Al4O8Ti in C2/m, monoclinic, native O interstitial
functional: r²SCAN with HSE06 band edges
N_unpaired (q = +2): 0.00
N_unpaired (q = +1): 1
N_unpaired (q = 0): 0.00
N_unpaired (q = -2): 0.00

monoclinic O2Zr, Y–Y defect pair (Y_{Zr}–Y_{Zr})
functional: DFT-HSE06
remark: the host may rearrange around Y_Zr–Y_Zr(+1)
(+/0) donor level above the valence band: 0.40 eV
(+/0) donor level below the conduction band: 4.81 eV